r²SCAN+D3(BJ) run on YLu5WO12 in P1 finished: mean high-frequency relative permittivity = 4.358, static refractive index n(0) averaged over directions = 2.087
MS1 run on MnIn in P6/mmm, uniaxial strain ∥ [11-20]: -2% finished: net magnetic moment μ = 1.83 μB per atom
DFT-r2SCAN run on LiZn2AlO4 in I-42m finished: directional harmonic mean hole mass ⟨1/m_h*⟩⁻¹ = 1.072 m₀
DFT-PBEsol run on RbInO2 in R-3m (remark: without LO-TO splitting) finished: highest-frequency Γ mode without LO–TO splitting = 462 cm^-1